Calculated properties

OH-terminated amorphous HfO2 (6.7 OH nm⁻²), (dimethylamino)dimethyl(octyl)silane adsorbed, A = 2.39 nm², P = 10 Pa; transition-state theory on optB88-vdW//r2SCAN+rVV10 (remark: not checked against measurements; includes a rearrangement of the surface; one patch of a glass that a learned potential made); log10 of the equilibrium fractional coverage by the intact molecule, ignoring reactions (250 °C) 0.0
OH-terminated amorphous SiO2 (4.1 OH nm⁻²), triisobutylaluminium adsorbed on a full inhibitor layer of (dimethylamino)trimethylsilane (bound by SiMe3(NMe2) + H* → SiC3H9* + C2H7N; 2.8 per nm²), A = 1.45 nm², P = 10 Pa; transition-state theory on optB88-vdW//r2SCAN+rVV10 (remark: not checked against measurements; one patch of a glass that a learned potential made; the slab has a lower form; with estimated vibrations); log10 of the equilibrium fractional coverage by the intact molecule, ignoring reactions (250 °C) -6.6
clean (100)-oriented TiN surface, H2 adsorbed on a full inhibitor layer of butylamine (bound by BuNH2 → C4H10N* + ½ H2; 5.6 per nm²), 1.78 nm² periodic slab model; r2SCAN+rVV10; change in the cell's dipole moment on adsorption (positive if its positive end points outward) 0.00 e Å; change in work function on adsorption 0.00 eV; zero-point correction to the adsorption energy 0.15 eV; harmonic entropy of adsorption (250 °C, 1 bar) -115 J/(mol K)
bare Cu(111), reaction Cu(dmap)2 → C10H23CuN2O2* + H* (by C-H scission; Cu(dmap)2 = bis(1-dimethylamino-2-propoxo)copper), 1.48 nm² cell; optB88-vdW//r2SCAN+rVV10 (remark: r2SCAN+rVV10 missed its lab check on barriers); transition-state energy (relative to the separated reactants) -1.44 eV
pristine amorphous Al2O3, tricarbonyl(trimethylenemethane)ruthenium adsorbed, A = 1.11 nm², P = 10 Pa; transition-state theory on rev-vdW-DF2//r2SCAN+rVV10 (remark: this method missed its lab check on desorption; one patch of a glass that a learned potential made; the adsorbed molecule has a nearly broken bond); log10 of the equilibrium fractional coverage by the intact molecule, ignoring reactions (250 °C) -3.6
amorphous MoO3 with an OH density of 4.1 nm⁻², as a model of native Mo oxide, reaction [C6H6N]* + Ru(EtCp)2 → EtCp* + [C6H6N]Ru(EtCp) (Ru(EtCp)2 = bis(ethylcyclopentadienyl)ruthenium) at a full inhibitor layer of aniline (bound by aniline + OH* → C6H6N* + H2O; 2.7 per nm²), 1.46 nm² periodic slab model; optB88-vdW//r2SCAN+rVV10 (remark: not checked against measurements; a structure isn't fully relaxed; from a constrained structure, not a true saddle; one patch of a glass that a learned potential made); transition-state energy (relative to the separated reactants) 0.94 eV; activation barrier (from the adsorbed state) 2.22 eV
pristine W(110), reaction C2F3O* + H2 → C2HF3O + H* at a full inhibitor layer of CF3COOH (bound by CF3COOH → C2OF3* + O* + ½ H2; 3.4 per nm²), A = 1.48 nm², P = 10 Pa; transition-state theory on rev-vdW-DF2//r2SCAN+rVV10 (remark: r2SCAN+rVV10 missed its lab check on layers' densities and losses); log10 of the reverse rate constant in s⁻¹ (250 °C) 10.7; Arrhenius activation energy of desorption of the gaseous product (250 °C) 1.90 eV; log10 of the rate constant of desorption of the gaseous product in s⁻¹ (250 °C) 0.6; log10 of the reaction probability per collision (250 °C) -13.0
pristine Ru(0001), reaction C8H17S* + H2 → OctSH + H* at a full inhibitor layer of 1-octanethiol (bound by OctSH → C8H17S* + ½ H2; 5.7 per nm²), 1.57 nm² periodic slab model; RPBE//r2SCAN+rVV10 (remark: r2SCAN+rVV10 missed its lab check on layers' densities and losses); reaction energy (from the separated reactants to the adsorbed products) 0.92 eV; reaction energy (from the separated reactants to the separated products) -0.23 eV; desorption energy of the gaseous product -1.15 eV
amorphous Si3N4 with 4.3×10¹⁴ cm⁻² NH2 and 4.3×10¹⁴ cm⁻² NH, reaction N-H* + Ni(dmap)2 → N-Ni(dmap)* + Hdmap (Ni(dmap)2 = bis(1-dimethylamino-2-propoxo)nickel), 2.33 nm² periodic slab model; ωB97M-V//r2SCAN+rVV10 (remark: not checked against measurements; its edge-sharing tetrahedra may be unusually reactive; its electronic state is in doubt; one patch of a glass that a learned potential made; the slab has a lower form); reaction energy (from the separated reactants to the separated products) 0.87 eV
wurtzite-structure (B4) CoO(0001) with 5.7 bridging OH per nm², standing in for the native oxide of cobalt, reaction MoO2Cl2 → MoO2Cl* + Cl* at a full inhibitor layer of 3-hexyne (bound by hexyne + H* → C6H11*; 2.8 per nm²), less one molecule per cell,, 1.40 nm² periodic slab model; r2SCAN+rVV10 (remark: a surface atom is drawn up, over an unknown barrier; the reference layer relaxed to a lower form); reacting Mo-O distance at the transition state 2.10 Å; reacting Cl-Co distance at the transition state 3.03 Å; reacting Mo-Cl distance at the transition state 2.57 Å; reacting O-Co distance at the transition state 2.26 Å
pristine Mo(110), reaction CH3O3S* → CH3O2S* + O* at a full inhibitor layer of methanesulfonic acid (bound by MeSO3H → CH3SO3* + ½ H2; 5.9 per nm²), 1.54 nm² periodic slab model; transition-state theory on optB88-vdW//r2SCAN+rVV10 (remark: r2SCAN+rVV10 missed its lab check on layers' densities and losses; faster ways of decomposing weren't searched; the product can fall back, so it assumes a further step that takes 1 s; the products may lie far above their lowest places; with estimated vibrations); log10 of the net rate per site in s⁻¹, ignoring competing reactions (150 °C) -0.8; log10 of the net rate per site in s⁻¹, ignoring competing reactions (250 °C) -0.7; log10 of the net rate per site in s⁻¹, ignoring competing reactions (350 °C) -0.5; log10 of the net rate per site in s⁻¹, ignoring competing reactions (450 °C) -0.5
amorphous WO3 with 4.1 OH per nm² (a model of tungsten's native oxide), carrying the product of O-H* + RuCp2 → O-Ru(C5H5)* + CpH, reaction Ru(C5H5)* + H2 → RuH(C5H5)* + H* (with that H on an atom that held the fragment), A = 1.46 nm², P = 10 Pa; transition-state theory on HSE06-D3(BJ)//r2SCAN+rVV10 (remark: not checked against measurements; one patch of a glass that a learned potential made; the path was followed in a higher electronic state; the precursor's own reaction is doubtful; the product can fall back, so it assumes a further step that takes 1 s); log10 of the net rate per site in s⁻¹, ignoring competing reactions (150 °C) -21.5; log10 of the net rate per site in s⁻¹, ignoring competing reactions (250 °C) -19.4; log10 of the net rate per site in s⁻¹, ignoring competing reactions (350 °C) -18.0; log10 of the net rate per site in s⁻¹, ignoring competing reactions (450 °C) -16.9